Computed values

zinc-blende GaAs (F-43m), -1.5% biaxial strain in the (001) plane | revPBE | strain energy 3.629 meV/atom | average in-plane stress (σ_xx + σ_yy)/2 (tensile > 0) -1.619 GPa
Ga2S2Se (P-3m1, no. 164), under an applied pressure of 2 GPa | PBE+D3(BJ) (remark: doubtful) | shortest Se–neighbor distance in the first coordination shell 2.301 Å | longest Se bond length in the first coordination shell 2.301 Å
BaSrZr2O6 (Pmm2) | DFT-PBE (remark: doubtful) | harmonic mean of the directional hole effective masses 1.262 m₀
Sn11Ga (Cm, no. 8) | DFT (r2SCAN) | density of states N(E) averaged over approximately E_F ± 0.4 eV 0.422 states/eV per atom